With r2SCAN, we obtain for trigonal HfNb5C3N3 (space group P3m1) a basal-plane ρe-ph at 300 K of 74.26 μΩ·cm, a phonon-induced electrical resistivity in the c direction at 300 K of 66.19 μΩ·cm, an electron-phonon coupling strength λ of 0.489 and an electronic mean free path at T = 300 K of 3.706 nm.

With PBEsol, we obtain for orthorhombic TaW3Nb2 (space group Cmm2) (remark: without LO-TO splitting) a maximum zone-center phonon frequency (no LO-TO splitting) of 221 cm⁻¹.

Calculations on rhombohedral SrAu2Ga (space group R-3m) with PET-OMAD-S (machine-learned potential) yield a Voigt–Reuss–Hill shear modulus of 20.21 GPa, a modulus of elasticity (Hill average) of 54.46 GPa, a Poisson's ratio (Hill) of 0.347, a longitudinal sound speed in the polycrystalline material of 2.950 km/s, a polycrystalline shear wave velocity of 1.426 km/s and a ΘD (elastic) of 167.7 K.

Calculations on Y2In2GaN5 (space group R-3m) (-1.5% biaxial strain in the (10-10) plane) with r2SCAN+SOC yield a strain energy of 5.492 meV atom⁻¹ and an average in-plane stress (tensile positive) of -4.836 GPa.

With r2SCAN, we obtain for anti-CdI2-type dititanium oxide (space group P-3m1) a second-order elastic constant C13 of 119.9 GPa, a second-order elastic constant C33 of 376.8 GPa, a second-order elastic constant C44 of 121.7 GPa, a Poisson's ratio (Hill) of 0.246, a longitudinal sound speed in the polycrystalline material of 8.395 km/s and a polycrystalline shear wave velocity of 4.870 km/s.

With HSE06, we obtain for trigonal Pt2AgB (space group P-3m1) a V/N of 14 Å³ per atom.

With HSE06+D3, we obtain for rhombohedral NbSe2H (space group R3m) a density ρ of 6.308 g cm⁻³, an average nearest-neighbor distance of 2.287 Å and a mean bond length at the Nb site for 3-fold coordination of 1.956 Å.

Calculations on tetragonal NbCo3Al2 (space group P4/mmm) (at 20 GPa) with r2SCAN yield a volume change of -7.817 %.

With HSE06, we obtain for rhombohedral SrPtAuZn (space group R3m) (remark: without LO-TO splitting) a maximum zone-center phonon frequency (no LO-TO splitting) of 188 cm⁻¹.

With evGW0@r2SCAN, we obtain for orthorhombic sodium iodate (NaIO3) (space group Pmn2_1) a calculated lowest direct bandgap of 3.820 eV and a median optical excitation energy of 7.941 eV.

Calculations on orthorhombic CrNb2CN2 (space group Immm) ((010)-plane biaxial strain: -3%) with r2SCAN yield an a of 2.994 Å, a b-axis lattice constant of 4.393 Å, a lattice parameter c of 9.047 Å, a density ρ of 7.754 g cm⁻³, an average nearest-neighbor distance of 2.076 Å and a distance from niobium to the closest atom in its first coordination shell of 2.101 Å.

Calculations on orthorhombic BaAu2GeSe4 (space group I222) with LDA yield a calculated bandgap of 0.6 eV.